Computed values

crystal  symmetry  functional  magnetic moment [Bohr magnetons per atom]
Rb<sub>2</sub>Ba<sub>2</sub>NpO<sub>6</sub>  C2/m  r2SCAN meta-GGA  0.09